DFT results

[G0W0 with spin-orbit coupling] CsLaZnTe3 (#63): theoretical E_g = 2.5 eV; vs experiment: band gap 2.12 eV (orthorhombic, approximate)
[r²SCAN] Pd7Ge (Fm-3m), (111) surface: DFT-r2SCAN adsorption energy of atomic oxygen = 1.123 eV, OOH adsorption energy (r2SCAN) = 3.65 eV, ΔE(O*) − ΔE(OOH*) computed with r2SCAN = -2.53 eV